Simulation summary

4H-silicon carbide, complex of a C monovacancy and a P atom occupying a C lattice site (V<sub>C</sub>–P<sub>C</sub>), on the hexagonal site of C and the quasi-cubic site of C, net spin 0 μB at charge +1 and 1 μB at charge 0 / HISS (remark: one charge is never the lowest (negative U); such values missed their lab check) / energy released on relaxing charge state +1 from the equilibrium geometry of charge state 0 to its own 0.70 eV / Huang–Rhys S of the final charge state +1 after a vertical transition at the geometry of charge state 0 17 / effective vibrational energy ħΩ of the charge +1 state along the +1/0 configuration coordinate 38 meV / energy released on relaxing charge state 0 from the equilibrium geometry of charge state +1 to its own 0.57 eV / Huang–Rhys S of the final charge state 0 after a vertical transition at the geometry of charge state +1 16 / effective vibrational energy ħΩ of the charge 0 state along the +1/0 configuration coordinate 31 meV
β-gallium oxide, complex of H in an interstitial position and a Li atom occupying a Ga lattice site (H<sub>i</sub>–Li<sub>Ga</sub>), charge 0, at a 4-fold site of Ga, C1 symmetry, atom: the defect's H, with 1 O as neighbours / r²SCAN (remark: a nearby empty level may soften the modes too much) / largest eigenvalue of the on-site force-constant matrix (all other atoms held fixed) 46.9 eV/Å² / self-force constant along the middle principal axis with the rest of the lattice frozen 2.47 eV/Å² / on-site force constant along the softest direction (all other atoms fixed) 1.76 eV/Å²
hydroxyl-covered monoclinic HfO<sub>2</sub>(001) with 7.6 bridged OH groups per nm², band of the Mo-O stretch of O bonded to Mo (one mode per cell) at the reacting site after the step O-H* + O-MoO2Cl* → (O)2MoO2* + HCl (earlier: MoO2Cl2 binds at O-H and loses Cl as HCl), 1.1 nm² cell / rev-vdW-DF2 (remark: the product may have lower forms) / mean internuclear distance r of the bonds taking part in the stretch 1.693 Å
MgO in Fm-3m, Ti on Mg's site next to a vacancy of Mg, charge -1, spin 1/2, about Cs symmetry, nucleus: O with 6 Mg at 2.08 to 2.14 Å, 4.69 Å from the atom with the most spin, mean of 2 alike / HSE / ¹⁷O principal hyperfine coupling constant (smallest in magnitude) -0.25 MHz / ¹⁷O HFC principal value A<sub>ii</sub> (second largest in magnitude) -0.26 MHz / ¹⁷O principal hyperfine coupling constant (largest in magnitude) -0.74 MHz / core-polarization contribution to the ¹⁷O isotropic hyperfine coupling constant 0.04 MHz
anatase polymorph of TiO<sub>2</sub> with 1 In and 1 Ta incorporated substitutionally at Ti sites for every 16 formula units, lowest arrangement found, stress-free, space group Pm, the ideal anatase cell's axes a ≤ b / PBEsol on r²SCAN+rVV10 geometries (remark: this method missed its lab check) / optical relative permittivity parallel to a 6.55 / ion-clamped dielectric constant along b 6.50 / high-frequency relative permittivity parallel to the c axis 5.96
amorphous In-Zn oxide (In:Zn = 1:3), In atom (bonded to 5 O; 3.85 Å from the defect) at an O vacancy holding one H (charge -1; as H on metal; the missing O was bonded to 3 In and 1 Zn; nearest metals In at 1.6 Å, In at 2.0 Å, Zn at 2.3 Å, In at 2.7 Å and In at 3.6 Å) / r²SCAN (remark: such values missed their lab check, which had only other elements; a learned potential made the glass; it may ionize in a larger cell; metals trap two of the electrons, and in HSE06 such forms are almost never as stable as charge +1) / nuclear quadrupole interaction constant C_Q(¹¹⁵In) 224 MHz / η (EFG) 0.85
HF-mediated Zr–O bond scission in the ZrO<sub>2</sub> model cluster Zr(OH)<sub>3</sub>-OZr(OH)<sub>3</sub> in water, 6 further explicit waters, etchant at 1 mol/L, a path on which the metal first binds the new group / B3LYP-D4/C-PCM (remark: this method missed its lab check; the vibrations don't confirm a saddle; the metal has fewer neighbors than in many solids, so may react far more easily than its film; the metal may hold too few waters; ωB97M-V's barriers on metals are below measured ones; forms with a further bridge, which can be much lower, were left out) / free energy difference at 25 °C between the two points that fix the ωB97M-V barrier (upper minus lower) 45.5 kJ/mol
amorphous oxide of In and Ga in the atomic ratio 1:5, Ga atom (with a share of the trapped electrons; neighbours O at 1.92, 1.92 and 1.92 Å; H at 1.83 Å; nearest metal Ga at 2.45 Å; 1.28 Å from the defect) at an O vacancy holding one H (charge -1; as H on metal; the missing O was bonded to 1 In and 2 Ga; nearest metals Ga at 1.3 Å, Ga at 1.8 Å, In at 2.4 Å, Ga at 3.1 Å and Ga at 3.6 Å) / r²SCAN (remark: not checked against measurements; a learned potential made the glass; the structure isn't a minimum in HSE06; it may ionize in a larger cell; metals trap two of the electrons, and in HSE06 such forms are almost never as stable as charge +1; without the cell's charged background, about 0.2 eV higher per unit of positive charge; with the core hole its sign may differ) / initial-state gallium 1s core-electron binding energy minus its mean value in the film without defects -0.76 eV / initial-state Ga 1s core-level shift (CLS) from the same atom's binding energy in the pristine structure -0.27 eV
In-Ga-Zn oxide (amorphous, 4:1:1 metal atomic ratio), O atom (neighbours Zn at 2.00 Å (which has 4 O), In at 2.14 Å (5 O), In at 2.15 Å (5 O), In at 2.36 Å (6 O)), defect-free, quenched sample 6, 1 eV broadening, energy scale calibrated to ZnO's measured peak / r²SCAN with a full core hole (remark: such values missed their lab check; a learned potential made the glass) / rising-edge energy at 0.25 Mb in the O K-edge absorption spectrum 531.81 eV / absorption-weighted mean photon energy ⟨E⟩ at the O K edge from 528 to 548 eV 537.93 eV / 1st peak energy in O K-XANES (of 2 peaks) 534.1 eV / O K-edge NEXAFS peak energy (2nd peak out of 2) 537.9 eV
amorphous Ga-Zn oxide (Ga:Zn = 5:1), Ga atom (bonded to 4 O; 3.34 Å from the defect) at an O vacancy holding two H (charge 0; as two H on metals; the missing O was bonded to 3 Ga; nearest metals Ga at 1.7 Å, Ga at 1.9 Å, Ga at 2.3 Å, Ga at 3.3 Å and Ga at 3.4 Å) / r²SCAN (remark: such values missed their lab check; a learned potential made the glass) / quadrupole interaction constant C_Q of the ⁷¹Ga nucleus 28.2 MHz / η (EFG) 0.65
orthorhombic iridium monosilicide in Pnma, #62, I<sub>i</sub> diffusion, at rest I takes a site of Si and pushes that atom out, in the fastest direction, along [001] / PBEsol + harmonic transition-state theory on rescaled r²SCAN geometries and vibrations (remark: not checked against measurements; the lowest interstitial has a host atom off its site, which may take a high barrier to reach; the small cell strains the interstitial, raising its energy; the small cell strains the saddle, raising its energy; one saddle of the network is mostly a move of host atoms, with an assumed prefactor; a lower path may have been missed; most of the impurity would be trapped at vacancies, so a measured diffusivity would be lower; reaching this path from the most stable site may cost more) / log₁₀ D (D in m²/s) at 100 °C -41.4 / log₁₀ D (D in m²/s) at 400 °C -26.1 / log₁₀ D (D in m²/s) at 800 °C -19.0 / activation energy for diffusion from the Arrhenius slope at 400 °C 2.54 eV / common logarithm of the diffusion frequency factor D₀ in m²/s at 400 °C -7.1
the reaction CH2CHNH2* → CHCHNH2* + H* on Al-terminated Ni2Al3(10-11) / harmonic transition-state theory on optB88-vdW//rev-vdW-DF2 (remark: the same calculation in rev-vdW-DF2 missed its lab check on barriers; a much lower path may exist) / log10 of the forward rate coefficient in s⁻¹ at 200 °C -1.6 / log10 of the forward rate coefficient in s⁻¹ at 300 °C 1.1 / log10 of the forward rate coefficient in s⁻¹ at 400 °C 3.0 / log10(k<sub>rev</sub>/s⁻¹) at 300 °C, per site at unit coverages 1.1 / log10 of the reactive sticking probability at 300 °C 0.0
thermal ALD of CuAl on Al/Cu-terminated η2-CuAl(001) (axes b < c < a) from Cu(hfac)(cod), then AlH3(N(CH3)3), doses: 10 Pa for 2 s then 100 Pa for 10 s, with 5 s purges, cod: 1,5-cyclooctadiene, hfac: hexafluoroacetylacetonate / a mean-field microkinetic model on r²SCAN+rVV10//rev-vdW-DF2 (worse than guessing on published processes) (remark: this model missed its lab check; the precursor already loosens a ligand as it lands; the model has no sink for the precursor's carbon, so any that stays limits growth; some by-products' volatility is assumed; saturation is unsure, as dense layers rebuild the surface; the cycles deposit an excess of the co-reactant's metal, with solid Al2O3 favoured; the co-reactant alone keeps depositing its own metal) / net growth per cycle (GPC) of Al at 200 °C 810 atoms/nm² / net growth per cycle (GPC) of Cu at 200 °C 0.00 atoms/nm² / net growth per cycle (GPC) of Al at 300 °C 62000 atoms/nm² / net growth per cycle (GPC) of Cu at 300 °C 0.012 atoms/nm²
TiSi<sub>2</sub>(001) (Strukturbericht C54, clean surface), In atom (bonded to Si of the surface) of reacted InCl3 (split into In (on Si) and 3 × Cl (on Ti)), coverage 0.64 per nm² / r²SCAN ΔSCF on r²SCAN+rVV10 geometries (remark: its lab check passed, but had no case like this; the thin slab distorts; the surface is metastable, as it has a lower form; its calibration, in a metal, may not carry over; other products may be lower) / In 3d5/2 binding energy (referenced to the Fermi level, calibrated to one measured line) 444.53 eV
Cu(111) (clean surface), C atom (bonded to 3 H and C; one of 3 alike) of intact adsorbed (3-aminopropyl)triethoxysilane, coverage 0.67 per nm² / RPBE ΔSCF on r²SCAN+rVV10 geometries (remark: its lab check passed, but had no case like this) / C 1s binding energy (referenced to the Fermi level, calibrated to one measured line) 284.74 eV
outward diffusion of N at the Al/Ir-terminated IrAl(110) surface, the most weakly bound atom of an adsorbed layer of 5.9 N atoms/nm² (3 per cell), with the others left on the surface, from its most stable site 2.15 to 4.3 Å deep to that up to 2.15 Å deep / BEEF-vdW + harmonic transition-state theory on rescaled rev-vdW-DF2 geometries and vibrations (remark: not checked against measurements; the layer reconstructs the surface, and other reconstructions may be lower; a whole plane shifted sideways, so it may depend on the slab's size) / rate constant at 200 °C expressed as log₁₀(k/s⁻¹) 2.8 / rate constant at 300 °C expressed as log₁₀(k/s⁻¹) 4.5 / rate constant at 400 °C expressed as log₁₀(k/s⁻¹) 5.8
clean TiN(100), Ti atom (in C9H21O3Ti; bonded to 3 O, and to N of the surface) of the adsorbed product of the step Ti(OiPr)4 → Ti(OiPr)3* + OiPr*, coverage 0.86 per nm² / PBEsol ΔSCF on r²SCAN+rVV10 geometries (remark: not checked against measurements; not fully relaxed in its magnetic state; the product may have lower forms; less sure for a transition metal in a compound) / core-level Ti 2p3/2 binding-energy shift (relative to Ti bonded to 4 O in gaseous Ti(OiPr)4, after adding the adsorbate-free surface's work function) -4.27 eV
bilayer of α-In<sub>2</sub>Se<sub>3</sub>-type In<sub>2</sub>Te<sub>3</sub>, top layer fourfold side down and bottom layer fourfold side up, sliding from AcBbA BcCaB to AcBbA CaAbC stacking, sites lettered from the bottom, anions in capitals / rev-vdW-DF2 (remark: not checked against measurements) / C<sub>11</sub> (2D, monolayer) 52.7 N/m / C<sub>12</sub> (2D, monolayer) 21.8 N/m
SiH2I adsorbed on Si-terminated PtSi(011) (axes b < a < c) precovered with 15.8 Si per nm², 1.58 nm² cell / optB88-vdW//rev-vdW-DF2 (remark: the same calculation in rev-vdW-DF2 missed its lab check on clean surfaces; the surface itself rearranges; the layer rearranges into a lower form than its reference; the search may have missed a lower arrangement of the layer) / formation energy (gas-phase references: SiH<sub>4</sub>, HI, H<sub>2</sub>) -1.87 eV / shift in adsorption energy vs. the clean surface (positive if weaker) -0.06 eV
c-silicon, complex of a substitutional Pt atom and a substitutional Ga atom (Pt<sub>Si</sub>–Ga<sub>Si</sub>), charge 0, spin 1/2, about Cs symmetry, nucleus: Si with 1 Pt at 2.33 Å and 3 Si at 2.35 to 2.39 Å, 2.33 Å from the atom with the most spin, mean of 2 alike / DD-PBE0 on HSE06 geometries / Voronoi spin population of the atom 0.063 electrons
bare Ni(111), ordered monolayer of the thiol C18H38S (R-SH → RS* + ½ H2, R = octadecyl), 4.81 molecules per nm², 1 per cell / rev-vdW-DF2 (remark: this kind of calculation missed its lab check; such tilts were far too large) / tilt angle of the tails relative to the surface normal 36 deg
diffusion of the pair of substitutional Cu and a vacancy on Co sites along the Σ11 (113)[1-10] symmetric tilt grain boundary in fluorite CoSi2 / GGA-PBEsol (remark: not checked against measurements) / segregation energy of the defect from the CoSi<sub>2</sub> lattice interior (negative = trapped at the boundary) -1.57 eV
a-InGaZnO<sub>4</sub>, reaction Ga-O + HBr → Ga-Br + H-O of one molecule with one Ga-O bond, at one 1.91 Å bond picked for a low product, with the attacked Ga bonded to 5 O, and the leaving O to 3 Ga at angles of 125° and 131° to the bond, before the molecule comes / r²SCAN+rVV10 (remark: a learned potential made the glass) / Bader charge on Ga at the site of attack 1.95 e / Bader charge on the leaving O atom -1.31 e
H-containing amorphous SiBCN (8 at.% H, simulated as Si<sub>28</sub>B<sub>24</sub>N<sub>54</sub>C<sub>8</sub>H<sub>10</sub>), reaction B-N + CH3OH → B-OCH3 + H-N of one molecule with one B-N bond, at one 1.51 Å bond picked as typical, with the attacked B bonded to 2 N and 1 C, and the leaving N to 1 B and 2 Si at angles of 124° and 140° to the bond / PBE0-D3(BJ) on r²SCAN+rVV10 geometries (remark: the glass is a bond-switching model; this glass's gap and easiest reactions may be those of defects; the attacked bond doesn't fully break) / theoretical zone-centre energy gap of the cell at the reaction's saddle point 3.84 eV / theoretical HOMO–LUMO gap of the product cell at Γ 3.86 eV
gas-phase dissociative electron attachment e⁻ + InMe2(NC4H8) → InMe2 + NC4H8⁻, ligand: pyrrolidino / CCSD(T)//ωB97X-D3(BJ) (remark: not checked against measurements) / 0 K thermochemical threshold energy 2.17 eV
aqueous-phase Si-C oxidation of SiF<sub>3</sub>-CH<sub>2</sub>SiH<sub>3</sub> (cluster model of either SiC or SiCO) by HO<sub>2</sub>⁻, 3 further explicit waters, etchant at 1 mol/L, multistep oxidation / ωB97M-V/SMD//B3LYP-D4 (remark: this method missed its lab check; probably too high, as this functional overestimates saddles with a long O-O bond) / ΔG‡ component at 25 °C from the electronic energy in vacuum 171.8 kJ/mol / continuum solvation contribution to ΔG‡ at 25 °C -38.2 kJ/mol / zero-point correction to the Gibbs free energy barrier at 25 °C -7.9 kJ/mol / thermal enthalpy part of the Gibbs energy barrier at 25 °C -3.5 kJ/mol / entropic component of the activation free energy (−TΔS, 25 °C) 9.2 kJ/mol
amorphous oxide of In and Zn in the atomic ratio 1:1, In atom (bonded to 6 O; 3.56 Å from the defect) at interstitial H (charge -1; as a hydroxyl; nearest metals Zn at 2.4 Å, Zn at 2.5 Å, Zn at 2.6 Å, Zn at 2.8 Å and In at 3.3 Å) / r²SCAN (remark: not checked against measurements; a learned potential made the glass; it may ionize in a larger cell; metals trap two of the electrons, and in HSE06 such forms are almost never as stable as charge +1; without the cell's charged background, about 0.2 eV higher per unit of positive charge; with the core hole its sign may differ) / initial-state indium 1s core-electron binding energy minus its mean value in the film without defects -0.03 eV / initial-state In 1s core-level shift (CLS) from the same atom's binding energy in the pristine structure -0.01 eV
In-Ga-Zn oxide (amorphous, 1:3:2 metal atomic ratio), 36 Ga atoms, defect-free, quenched sample 8 / r²SCAN (remark: not checked against measurements; a learned potential made the glass) / mean Ga 1s core-level binding-energy shift in the initial-state approximation for the 29 sites bonded to 4 O, with respect to the mean of all Ga sites 0.02 eV / mean Ga 1s core-level binding-energy shift in the initial-state approximation for the 7 sites bonded to 5 O, with respect to the mean of all Ga sites -0.07 eV
AlH(CH<sub>3</sub>)<sub>2</sub>* dissociation to Al(CH<sub>3</sub>)<sub>2</sub>* and H* on the Al/Sc-terminated Al<sub>3</sub>Sc(111) surface with 10.3 preadsorbed Sc atoms per nm², 1.16 nm² cell / rev-vdW-DF2 (remark: this method missed its lab check on clean surfaces' barriers; the clean surface was searched harder than the layer; the clean surface's value is doubtful) / ΔE<sub>a</sub>,app (covered − clean), with gas-phase reference states -0.91 eV
HfZrO4 in Pc, Al on Zr's site next to W on Hf's site, polar orthorhombic phase, Hf and Zr in alternate (001) planes, charge 0, spin 1/2, about C1 symmetry, nucleus: W with 7 O at 1.91 to 2.25 Å, part of the defect and with the most spin / DD-PBE0 on HSE06 geometries (remark: transition-metal guests' couplings missed their lab check; much of the isotropic part may be the PAW potential's error; the PAW potential made test molecules' isotropic parts too large; the orbital term is left out, and may be large; the isotropic part lacks core polarization) / isotropic component of the ¹⁸³W hyperfine interaction -197 MHz
amorphous oxide of Ga and Zn in the atomic ratio 1:2, O atom (bonded to 4 Zn at 1.87 to 2.32 Å), defect-free, quenched sample 6 / LAK on r²SCAN geometries (remark: such values missed their lab check; a learned potential made the glass) / ¹⁷O quadrupolar coupling constant C_Q 3.64 MHz
gaseous SiH3SiH, name: silylsilylene / binary-encounter-Bethe (BEB) theory on G0W0 levels//ωB97X-D3(BJ) (remark: not checked against measurements) / total electron impact ionisation cross-section at 10 eV 0.301 Å² / total electron impact ionisation cross-section at 12 eV 1.02 Å² / total electron impact ionisation cross-section at 15 eV 2.67 Å² / total electron impact ionisation cross-section at 20 eV 5.19 Å² / total electron impact ionisation cross-section at 30 eV 8.14 Å² / total electron impact ionisation cross-section at 50 eV 9.54 Å²